First-principles data

crystal	space group	case	method	remark	result
In2LaSbTe6	Pm	-	rVV10	-	computed direct gap Eg,dir 0.794 eV
AlGa3PSb3	Amm2	-	HISS	-	computed direct gap Eg,dir 0.552 eV; harmonic average of the effective mass of holes over crystal directions 0.147 mₑ
AsBr6Li2Na	R-3	-	r2SCAN0	-	computed direct gap Eg,dir 4.837 eV
CsLaTl2I6	R3	on the lattice of RbLaTl2I6	revM06	doubtful: it relaxed to a cell whose proportions differ from the given one's by over 8%	computed direct gap Eg,dir 5.562 eV